Simulation summary

According to DFT-PBE, tetragonal BeZnO$_2$ (110) in No. 122 (film thickness 9.1 Å) has a valence band maximum below the vacuum level of 6.31 eV. According to HSE06@PBE, a sheet of Sb4Se3Te3 in Cm (1 layer) (remark: doubtful) has a valence band maximum below the vacuum level of 5.10 eV.